First-principles data

Q: What does DFT (r2SCAN) give for the neutral As vacancy (next to 4 Ga) in tetragonal Ga₄BAs₅ [I4̄] (40-atom simulation cell, with respect to the elemental phases) (remark: doubtful)?
A: The E_f is 3.48 eV.

Task: estimate the hybrid DFT (HSE06) result for Co8BC3 [C2/m] (remark: doubtful: the cell and its end members may not have kept one structure).
Answer: formation energy referenced to the Pnnm phases of Co₂C and Co₂B -141.1 meV atom⁻¹

Q: What does hybrid DFT (HSE06) give for the (110) surface of Ta2NbRu [Fm-3m] (13.5 Å film)?
A: The work function is 4.52 eV.

Task: estimate the MACE-MPA-0 (machine-learned potential) result for monoclinic CaLaCuTe₃ [P2₁/m].
Answer: shear modulus (VRH average) 12.34 GPa, Hill-averaged Young's modulus 32.65 GPa, polycrystalline Poisson's ratio ν (Hill average) 0.323, polycrystalline longitudinal sound velocity 2.954 km/s, S-wave velocity of the polycrystalline material 1.510 km/s and Debye temperature derived from elastic moduli 158.7 K

Task: estimate the DFT (PBEsol) result for Sc on a lattice site in body-centered cubic Au (1 of 32 replaced) (remark: doubtful).
Answer: substitution energy E_sub -2.47 eV

Task: estimate the vdW-DF3-opt1 result for a F substitutional on C in hexagonal Ti₃TaC₂ [P6₃/mmc] (1 of 16 replaced).
Answer: average DOS within approximately ±0.4 eV of the Fermi level 0.635 states/eV per atom

Task: estimate the vdW-DF2 result for trigonal Rb₆Te₅Se [P31m].
Answer: calculated energy gap 0.31 eV

Q: What does PBEsol+SOC give for orthorhombic MnIr₅ [Cmmm]?
A: The average DOS within approximately ±0.2 eV of the Fermi level is 0.852 states/eV per atom, the maximum site-projected spin moment is 2.317 Bohr magnetons and the largest magnitude of the atomic orbital moment μL is 0.115 Bohr magnetons.

Task: estimate the SOGGA result for hexagonal LiCo₆Ge₆ [P6/mmm] (remark: doubtful: it includes the strain energy of another functional's geometry).
Answer: E_f -0.38 eV atom⁻¹

Q: What does TASK give for the (001) surface of HfB [Cmcm] (11.2 Å film)?
A: The work function is 2.68 eV.

Q: What does DFT (r2SCAN) give for a sheet of HfZrV2Se8 [C2/m] (1 layer)?
A: The work function is 5.80 eV.

Task: estimate the DFT-LDA result for neutral Se on the Ge site (site 7 of 7) in triclinic SnGe₇SeTe₇ [P1] (32-atom simulation cell, with respect to the elemental phases) (remark: doubtful: it includes the strain energy of another functional's geometry).
Answer: E_f 0.95 eV

Q: What does r²SCAN+D3(BJ) give for a two-dimensional crystal of monoclinic ZrSeTe [P2₁/m] (2L) (remark: doubtful: the gap is so narrow that the bands may be crossed or inverted)?
A: The calculated energy gap is 0.03 eV.

Task: estimate the r²SCAN+rVV10 result for a neutral Li interstitial in Li2MnF5 [C2/c] (32-atom cell).
Answer: total spin moment ms of the cell 1 Bohr magnetons and maximum site-projected spin moment 4.289 Bohr magnetons

Task: estimate the DFT (r2SCAN) result for a Si substitutional on Fe in D019 Fe₃Ga (1 of 18 replaced).
Answer: substitution energy E_sub 0.14 eV

Q: What does hybrid DFT (HSE06) give for a neutral interstitial F atom in triclinic Mg₂CuAs₂O₈ [P1̄] (26-atom simulation cell)?
A: The calculated energy of the lowest unoccupied state relative to the highest occupied state is 2.350 eV, the total spin moment ms of the cell is 1 Bohr magnetons and the maximum site-projected spin moment is 0.773 Bohr magnetons.

Q: What does HISS give for a (112̄0)-oriented surface of rhombohedral Sc₂PBi [R3̄m] (3.8 Å thick film) (remark: doubtful: this k-mesh is coarse for a metal)?
A: The electron affinity is 3.69 eV.

Q: What does MS0 give for a (001)-oriented film of Ba₃Pd₃Cu (film thickness ~15 Å, plane indexed on the ordered lattice, Au replacing the outermost Pd atoms)?
A: The average DOS within approximately ±0.2 eV of the Fermi level is 0.624 states/eV per atom.

Q: What does HSEsol give for neutral Te on the S site (site 2 of 5) in trigonal ZrMo₃S₅Te₃ [P3m1] (36-atom simulation cell)?
A: The maximum site-projected spin moment is 0.310 Bohr magnetons.

Task: estimate the DFT (r2SCAN) result for a (112̄0)-oriented surface of hexagonal ZrCuSn [P6₃mc] (6.6 Å thick film).
Answer: work function 4.25 eV

Q: What does AM05 give for neutral Sb on the As site (site 2 of 3) in orthorhombic Ga₆As₅Sb [Pmm2] (24-atom simulation cell, with respect to the elemental phases) (remark: doubtful: it includes the strain energy of another functional's geometry)?
A: The E_f is 0.59 eV.

Q: What does HISS+SOC give for a (100)-oriented surface of tetragonal IrPt [P4/nmm] (9.6 Å thick film)?
A: The calculated energy gap is 0.00 eV.

Task: estimate the PET-OMat-S (machine-learned potential) result for the (0001) surface of PuCl3 [P63/m] (8.3 Å film).
Answer: surface energy -0.05 J m⁻²

Q: What does DFT (r2SCAN) give for a (110)-oriented surface of orthorhombic ScNbCo₂Sb₂ [Pmn2₁] (11.3 Å thick film)?
A: The electron affinity is 3.73 eV.

Q: What does DFT (r2SCAN) give for a neutral V-on-Ti antisite (site 2 of 4) in ZrTi4VN6 [P1] (36-atom cell, from the pure elements)?
A: The E_f is 1.54 eV.

Task: estimate the SevenNet-0 (machine-learned potential) result for a B substitutional on Si (4-fold site) in rhombohedral Ge₂SiN₄ [R3m] (1 of 4 replaced).
Answer: substitution energy E_sub 3.23 eV

Q: What does DFT (r2SCAN) give for orthorhombic MoSiGe [Cmmm]?
A: The average DOS within approximately ±0.4 eV of the Fermi level is 0.140 states/eV per atom.

Q: What does DFT (r2SCAN) give for orthorhombic Sc₄Cu₄Al₄InSn₃ [Immm]?
A: The calculated density is 5.915 g/cm^3, the avg. NN distance rNN is 2.897 Å, the unit-cell parameter a is 8.220 Å, the unit-cell edge length b is 8.298 Å, the c is 8.339 Å and the mean nearest-neighbour (NN) distance of tin for a coordination number of 12 is 2.933 Å.

Q: What does SG4 give for a (101)-oriented surface of tetragonal Zr₄IrPt [P4/mcc] (4.2 Å thick film) (remark: doubtful: it includes the strain energy of another functional's geometry)?
A: The surface energy is 1.98 J m⁻².

Q: What does DFT (r2SCAN) give for a (110) film of ZrTiO4 (about 7 Å thick ({100} on the underlying tetragonal axes), with Se for the outermost O)?
A: The electron affinity is 5.56 eV.

Task: estimate the r²SCAN-L result for orthorhombic V₂AuS₄ [Imm2] (remark: doubtful: it includes the strain energy of another functional's geometry).
Answer: E_f -0.87 eV atom⁻¹

Q: What does DFT (PBEsol) give for the (101) surface of Tl2SeBr6 [I4/m] (11.8 Å film)?
A: The VBM depth below vacuum is 6.49 eV.